DFT results

formula	space group	case	method	result	experiment
6H-zinc(II) sulfide	P63mc, #186	-	r2SCAN	a 3.805 Å; lattice parameter c 18.69 Å	a = 3.82, c = 18.71 Å (6H)
Nb3W	R-3m, #166	(0001) face, film thickness 5.6 Å	PET-MAD-S 1.6 (machine-learned potential)	surface energy per unit area 2.9 J m⁻²	-